First-principles data

[HSE06 on r²SCAN geometries] amorphous InGaZnO4 generated with a cooling rate of 3 K/ps, H atom (neighbours In at 1.95 Å (which has 5 O), In at 2.02 Å (6 O); nearest O at 2.57 and 2.63 Å) at an O vacancy holding one H (charge +1; as H on metal; the missing O was bonded to 3 In and 1 Zn; nearest metals In at 2.1 Å, In at 2.1 Å, In at 2.5 Å, Zn at 2.7 Å and Ga at 3.1 Å) (remark: such values missed their lab check, which had only other elements; a learned potential made the glass): ²H quadrupole coupling constant C_Q = 0.051 MHz, quadrupolar asymmetry parameter η_Q = 0.10